PBE gives TaP (P-6m2) (biaxially strained by -1.2% in the (0001) plane) a D(E) averaged from about 0.2 eV below to about 0.2 eV above E_F of 0.137 states/eV per atom, a total energy per atom referenced to zero strain of 4.498 meV atom⁻¹ and a direction-averaged in-plane stress σ_ip (positive for tension) of -3.710 GPa. PBEsol gives L12 FePd₃ (Pm-3m) ((110) biaxial strain, ε_∥ = +2.4%, ε_⊥ = 0) a D(E) averaged from about 0.2 eV below to about 0.2 eV above E_F of 0.943 states/eV per atom, a Fermi-surface average of v_F of 2.875 10⁵ m/s, a spin polarisation in the vicinity of the Fermi level of -48.15 %, a largest local spin magnetic moment μ_spin of 3.292 μ_B, a total energy per atom referenced to zero strain of 21.22 meV atom⁻¹ and a direction-averaged in-plane stress σ_ip (positive for tension) of 9.631 GPa. In the lab, unstrained FePd3 (AuCu3 type, Pm-3m) shows an ordered moment of 2.73 μB (for Fe, literature value, atomic order possibly incomplete). PBE predicts that Rh3Ge (Pm-3m) (on the lattice of Pd3Ge) has a D(E) averaged from about 0.2 eV below to about 0.2 eV above E_F of 1.363 states/eV per atom, a Fermi-surface average of v_F of 2.193 10⁵ m/s, a shear modulus (VRH average) of 40.22 GPa, a polycrystalline Young's modulus (Hill) of 110.9 GPa, an elastic stiffness constant C11 of 175.3 GPa and an elastic stiffness constant C12 of 142.0 GPa. PBE predicts that MnCuCoNi₅ (Pmmm) has a D(E) averaged from about 0.2 eV below to about 0.2 eV above E_F of 1.011 states/eV per atom, a spin polarisation in the vicinity of the Fermi level of -25.54 % and a largest local spin magnetic moment μ_spin of 2.874 μ_B. r2SCAN gives CdGa2SnO6 (P-6m2) (at 9 GPa) a D(E) averaged from about 0.2 eV below to about 0.2 eV above E_F of 0.092 states/eV per atom. optB88-vdW predicts that NbSiC₂ (P6₃mc) (at 10 GPa) has a D(E) averaged from about 0.2 eV below to about 0.2 eV above E_F of 0.452 states/eV per atom. LDA gives FeCo₃ (Pm-3m) a D(E) averaged from about 0.2 eV below to about 0.2 eV above E_F of 1.883 states/eV per atom, a Fermi-surface average of v_F of 2.137 10⁵ m/s, a spin polarisation in the vicinity of the Fermi level of 20.88 % and a largest local spin magnetic moment μ_spin of 1.940 μ_B. PBE predicts that Ba₂CuSe₃ (P-6) has a D(E) averaged from about 0.2 eV below to about 0.2 eV above E_F of 0.798 states/eV per atom, a spin polarisation in the vicinity of the Fermi level of -20.09 % and a largest local spin magnetic moment μ_spin of 0.242 μ_B. r2SCAN gives fluorite-type CoSi2 (Fm-3m) (+3% uniaxial strain along [111], other dimensions held) a D(E) averaged from about 0.2 eV below to about 0.2 eV above E_F of 0.336 states/eV per atom, a Fermi-surface average of v_F of 7.557 10⁵ m/s, a total energy per atom referenced to zero strain of 10.42 meV atom⁻¹ and a σ (uniaxial, tension positive) of 8.867 GPa. PBE gives Ti4CN3 (P4/mmm) (+2% uniaxial strain along [001], other dimensions held) a D(E) averaged from about 0.2 eV below to about 0.2 eV above E_F of 0.408 states/eV per atom, a total energy per atom referenced to zero strain of 6.211 meV atom⁻¹ and a σ (uniaxial, tension positive) of 9.885 GPa. WC gives B2 RhAl (Pm-3m) (at 12 GPa) a D(E) averaged from about 0.2 eV below to about 0.2 eV above E_F of 0.239 states/eV per atom and a Fermi-surface average of v_F of 6.122 10⁵ m/s. PBE gives hcp Gd (P63/mmc) (remark: doubtful) a D(E) averaged from about 0.2 eV below to about 0.2 eV above E_F of 1.833 states/eV per atom, a Fermi-surface average of v_F of 1.883 10⁵ m/s and a spin polarisation in the vicinity of the Fermi level of -36.02 %. WC gives TaW₂Mo (P2/m) a D(E) averaged from about 0.2 eV below to about 0.2 eV above E_F of 0.380 states/eV per atom and a Fermi-surface average of v_F of 7.763 10⁵ m/s. r2SCAN predicts that GeWO5 (Amm2) has a D(E) averaged from about 0.2 eV below to about 0.2 eV above E_F of 0.115 states/eV per atom. PBE predicts that PtNiGe₂ (P2₁/m) has a D(E) averaged from about 0.2 eV below to about 0.2 eV above E_F of 0.380 states/eV per atom. PBE predicts that MoCo₂Al (P4/mmm) has a D(E) averaged from about 0.2 eV below to about 0.2 eV above E_F of 0.865 states/eV per atom, a Fermi-surface average of v_F of 2.571 10⁵ m/s and a spin polarisation in the vicinity of the Fermi level of -6.42 %.